First-principles data

| Formula | Space group | Functional | Compression modulus [GPa] |
|---|---|---|---|
| Cd₅SSeTe₃ | No. 160 | Stillinger-Weber (force field) | 48 |
| Au₄B₄TeSSe₆ | No. 1 | PET-OMAD-S (machine-learned potential) | 61 |
| Hf3Mn2Pd | P4/mmm | SevenNet-0 (machine-learned potential) | 158 |
| Cu2PtNiAl4 | Fmm2 | MACE-MPA-0 (machine-learned potential) | 151 |